Simulation summary

The band of the C-H stretch of CH3 bonded to N (mixed with the symmetric C-H stretch of CH3 bonded to Si; the higher in wavenumber of 2 such; one mode per cell) at the reacting site after the step SiMe3(NMe2) → SiMe3* + NMe2* on W(110), with half a layer of O in threefold hollows (2×1) (1.1 nm² cell) was studied in DFT-PBEsol (remark: such values missed their lab check in r2SCAN+rVV10; the product may have lower forms), where its band position (harmonic approximation) equals 2925 1/cm.

an O vacancy with added H near the interface of orthorhombic Hf0.5Zr0.5O2(100) on amorphous SiO2 (5.9 Å into the orthorhombic Hf0.5Zr0.5O2 from interface 1) was studied in HISS (remark: one site in one model; the passivant doesn't stay bonded at the defect; a nearby site is lower; a lower state of another sort isn't counted; its depth differs with its charge; the same calculation in HSE06 missed its lab check), where its (+3/+1) charge transition level above the VBM of orthorhombic Hf₀.₅Zr₀.₅O₂ equals 2.95 eV.

Within DFT-HSE06, a Rh dopant on a Si site in beta-Si₃N₄ (charge -1, spin 1, about C1 symmetry, nucleus: N with 2 Si at 1.67 to 1.68 Å and 1 Rh at 1.91 Å, 1.91 Å from the atom with the most spin) is found to have an isotropic hyperfine parameter A_iso of ¹⁴N of 7.80 MHz, a nitrogen-14 anisotropic hyperfine parameter (A∥ − a)/2 of -2.49 MHz, a ¹⁴N nuclear quadrupole coupling constant of -1.73 MHz, a η_EFG of 0.68, a Voronoi spin population of the atom of 0.190 electrons and a s-orbital spin population in the atom's PAW sphere of 0.007 electrons.

Within G0W0@ωB97X-D3(BJ)//ωB97X-D3(BJ), gaseous Ru(CO)5 (name: pentacarbonylruthenium) (remark: not checked against measurements) is found to have an ionisation energy of occupied level 7, counted from the highest, degenerate levels grouped of 16.7 eV, an ionisation energy of occupied level 8, counted from the highest, degenerate levels grouped of 17.1 eV, an ionisation energy of occupied level 9, counted from the highest, degenerate levels grouped of 19.0 eV, an ionisation energy of occupied level 10, counted from the highest, degenerate levels grouped of 19.5 eV, an ionisation energy of occupied level 11, counted from the highest, degenerate levels grouped of 19.8 eV and an ionisation energy of occupied level 12, counted from the highest, degenerate levels grouped of 35.1 eV.

Within DFT-r2SCAN, the recoil ejection of Al from the surface of aluminum (110) (clean starting surface, added oxygen coverage 8.9 nm⁻²) (out-of-plane outward kick to Al, surface bonds 2 Al-Al and 4 Al-O, 0.49 Å below the highest atom, 0.90 nm² cell, T 0 K) (remark: this method missed its lab check on differences between elements' cohesive energies) is found to have a rigid dissociation energy for loss of neutral Al (no atoms relaxed) of 13.20 eV.

Zr on Al's site next to a vacancy of N in wurtzite AlN (P63mc) (charge 0, spin 1, about Cs symmetry, nucleus: Al with 4 N at 1.88 to 1.90 Å, 3.31 Å from the atom with the most spin, mean of 2 alike) was studied in r2SCAN on HSE06 geometries (remark: the sign means little, as η is near 1), where its ²⁷Al quadrupolar coupling constant equals -1.67 MHz.

Within DD-r2SCAN, a Mg dopant on a Si site next to a vacancy on the Si sublattice in 4H-SiC (Si_k–Si_k site pair, M(q = -1) = 1 μ_B, M(q = -2) = 2 μ_B, with the q = -2 state metastable) (remark: the same atoms are lower as another defect; may be a broken-symmetry spin state; the spin is unsure; the pair isn't bound at some charges) is found to have an ε(2−/1−) − E_v of 1.60 eV and an E_c − ε(2−/1−) of 1.91 eV.

Within rev-vdW-DF2//r2SCAN+rVV10, the reaction Sb2(g) → Sb2* (adsorption of a growth species) on clean GaSb(110) (1.58 nm² cell) (remark: not checked against measurements) is found to have an E_ad (< 0 for a bound adsorbate) of -1.82 eV.

Within RPBE on rescaled r2SCAN geometries, a free-standing 1.57 nm diameter [100] nanowire of TiSi2 (Fddd) (with a the shortest axis and c the longest, 66 atoms per repeat, as Ti22Si44, 300 K, current along the wire) (remark: not checked against measurements; partly reconstructed from the ideal cut) is found to have a ballistic conductance at E − E_F = -0.2 eV of 12.0 G₀, a ballistic conductance at E − E_F = -0.1 eV of 11.3 G₀, a ballistic conductance at E − E_F = +0.1 eV of 9.54 G₀ and a ballistic conductance at E − E_F = +0.2 eV of 7.50 G₀.

the reaction HfH(NH)* → Hf(NH)* + H* on Hf/N-terminated HfN(100) was studied in rev-vdW-DF2 (remark: this method missed its lab check), where its activation energy (E_a) relative to the adsorbed reactant state equals 1.02 eV.

Within DFT-r2SCAN, an O atom (bonded to 2 In and 2 Zn; 3.15 Å from the defect) at an O vacancy (charge +2; the missing O was bonded to 1 In and 3 Zn; nearest metals Zn at 2.3 Å, Zn at 2.3 Å, Zn at 2.5 Å, In at 2.5 Å and Zn at 3.1 Å) in a-InZnO (In:Zn = 1:3) (remark: such values missed their lab check; a learned potential made the glass; includes a lasting rearrangement of the glass) is found to have a ¹⁷O quadrupole coupling constant (C_Q) of 1.63 MHz and a quadrupolar asymmetry of 0.83.

the gas-phase oxidative addition Ru(CH3)Cp(CO) + CH4 → RuH(CH3)2Cp(CO) was studied in r2SCAN-D4//ωB97X-D3(BJ) (remark: the same calculation in ωB97M-V missed its lab check on activation energies; one step's saddle wasn't found in DFT), where its enthalpy of the singlet transition state for step 2 of 2 relative to the separated reactants at 298 K equals -1.2 kJ/mol.

Within HISS, Ta on Hf's site next to interstitial H in monoclinic HfO2 (P21/c) (net spin 0 μB at charge +2 and 1 μB at charge +1, in a metastable form at charge +1) (remark: one charge is never the lowest (negative U); the pair isn't bound at some charges; the host also self-traps holes; such values missed their lab check) is found to have a PL FWHM (0 K, hole capture, initial charge +1) of 0.59 eV.

Within DFT-HSE06, a H interstitial defect next to a H interstitial defect in θ-Al₂O₃ (No. 12) (charge -1, spin 1/2, about C1 symmetry, nucleus: O with 3 Al at 1.76 to 1.83 Å, 2.53 Å from the atom with the most spin) (remark: this charge is never the stable one) is found to have a smallest-magnitude principal value of the ¹⁷O hyperfine tensor of -24.5 MHz, a principal component of A(¹⁷O) with the second-largest magnitude of -24.6 MHz, a ¹⁷O A-tensor eigenvalue of largest magnitude of -43.7 MHz and a core-polarisation term of the isotropic ¹⁷O HFCC of 4.52 MHz.

interstitial H near the a-HfO₂/a-SiO₂ interface (5.5 Å inside a-HfO₂ from interface 2, coordinated by 1 O (q = +2) or 3 Hf (q = -1), E_F = E_V of a-HfO₂, H₂ molecule reference) was studied in DFT-r2SCAN (remark: one site in one model; its depth differs with its charge; not checked against measurements), where its defect formation energy E_f for q = -1 equals 3.58 eV.

Within DFT-HSE06, Cd on Ga's site next to Ge on Ga's site in wurtzite GaN (P63mc) (charge +1, spin 1/2, about C1 symmetry, nucleus: Ga with 4 N at 1.93 to 1.95 Å, 1.95 Å from the atom with the most spin, the higher in isotropic coupling's size of 2 such) is found to have a C_Q(⁶⁹Ga) of 14.2 MHz, a η_EFG of 0.27, a Voronoi spin population of the atom of -0.007 electrons, a s-orbital spin population in the atom's PAW sphere of -0.005 electrons, a spin-up minus spin-down p occupation in the atom's PAW sphere of -0.009 electrons and a N_d↑ − N_d↓ in the atom's PAW sphere of 0.007 electrons.